DFT results

At the PET-OMat-S (machine-learned potential) level, the (111) surface plane of cubic Pu3Ga (space group Pm-3m) (7.7 Å thin film) (remark: not the ground state) shows a surface energy σ of 0.92 J/m².

According to MACE-MPA-0 (machine-learned potential), the (11-20) surface plane of hexagonal ordered Ta0.5Nb0.5N (space group P-6m2) (4.4 Å thin film) has a surface energy σ of 2.63 J/m².